DFT results

ZnTe (F-43m), substitutional Ti on the Zn site, in its lowest form at each charge / HSE06 (remark: not checked against measurements) / formation energy change ΔE<sub>form</sub> of the defect in charge state 0 for a -1.5% hydrostatic change in cell volume: 50 meV / formation energy change ΔE<sub>form</sub> of the defect in charge state 0 for a +1.5% hydrostatic change in cell volume: -48 meV / formation energy relative to the unstrained crystal at -2% biaxial strain in the (001) plane, most stable orientation, defect charge 0: 55 meV / formation energy relative to the unstrained crystal at +2% biaxial strain in the (001) plane, most stable orientation, defect charge 0: -65 meV / formation enthalpy change of the defect in charge state 0 with uniaxial loading along [110] to -1% strain, preferred orientation: 14 meV / formation enthalpy change of the defect in charge state 0 with uniaxial loading along [110] to +1% strain, preferred orientation: -16 meV
zircon (ZrSiO<sub>4</sub>), La-H pair (La<sub>Zr</sub>–H<sub>i</sub>), in its lowest form at each charge / HSE06 (remark: the pair may not be bound; not checked against measurements) / ΔE<sub>f</sub> (q = -2, E<sub>F</sub> = E<sub>VBM</sub>) at a hydrostatic volume change ΔV/V<sub>0</sub> = -1.5%: 435 meV / ΔE<sub>f</sub> (q = -2, E<sub>F</sub> = E<sub>VBM</sub>) at a hydrostatic volume change ΔV/V<sub>0</sub> = +1.5%: -432 meV / E<sub>form</sub>(ε<sub>biax</sub> = -2%) − E<sub>form</sub>(ε<sub>biax</sub> = 0), (001) plane, q = -2, E<sub>F</sub> = E<sub>V</sub>: 705 meV / E<sub>form</sub>(ε<sub>biax</sub> = +2%) − E<sub>form</sub>(ε<sub>biax</sub> = 0), (001) plane, q = -2, E<sub>F</sub> = E<sub>V</sub>: -668 meV / change in defect formation energy at -1% strain under uniaxial stress along [100] for charge state -2, most favorable orientation, Fermi level at the VBM: 148 meV / change in defect formation energy at +1% strain under uniaxial stress along [100] for charge state -2, most favorable orientation, Fermi level at the VBM: -176 meV
zinc-blende InP (F-43m), Re on In's site, in its lowest form at each charge / HSE06 / formation energy change ΔE<sub>form</sub> of the defect in charge state 0 for a -1.5% hydrostatic change in cell volume: -97 meV / formation energy change ΔE<sub>form</sub> of the defect in charge state 0 for a +1.5% hydrostatic change in cell volume: 94 meV / formation energy at -2% (001) biaxial strain relative to the unstrained crystal, q = 0: -120 meV / formation energy at +2% (001) biaxial strain relative to the unstrained crystal, q = 0: 118 meV / ΔE<sub>f</sub> (q = 0) at -1% strain under uniaxial stress along [110]: -30 meV / ΔE<sub>f</sub> (q = 0) at +1% strain under uniaxial stress along [110]: 29 meV
alpha-quartz SiO<sub>2</sub> (P3<sub>2</sub>21), C-Na pair (C<sub>O</sub>–Na<sub>i</sub>), in its lowest form at each charge / HSE06 (remark: not checked against measurements) / ΔE<sub>f</sub> (q = -1, E<sub>F</sub> = E<sub>VBM</sub>) at a hydrostatic volume change ΔV/V<sub>0</sub> = -1.5%: 76 meV / ΔE<sub>f</sub> (q = -1, E<sub>F</sub> = E<sub>VBM</sub>) at a hydrostatic volume change ΔV/V<sub>0</sub> = +1.5%: -69 meV / E<sub>form</sub>(ε<sub>biax</sub> = -2%) − E<sub>form</sub>(ε<sub>biax</sub> = 0), (001) plane, q = -1, E<sub>F</sub> = E<sub>V</sub>: 191 meV / change in defect formation energy at -1% strain under uniaxial stress along [100] for charge state -1, most favorable orientation, Fermi level at the VBM: 26 meV / change in defect formation energy at +1% strain under uniaxial stress along [100] for charge state -1, most favorable orientation, Fermi level at the VBM: -62 meV